DFT results

formula	symmetry	theory	5 nm particle formation energy from slabs optimized with a machine learning potential rather than DFT [eV per atom]
trigonal C14 Cs2 Hf4 Se6 Te6 Ti3	P3	r2SCAN+rVV10, with faces that a learned potential relaxed and DFT didn't	-0.580